Computed values

HISS gives hafnium at the aluminum position (HfAl) in theta-alumina (on the Al site with 6 O neighbours at a mean 1.93 Å, net spin 0 μB at charge +1 and 1 μB at charge 0) a mass-weighted displacement ΔQ between the charge states (+1/0) of 2.62 amu^½ Å and a largest displacement of an atom between the charge states (+1/0) of 0.18 Å.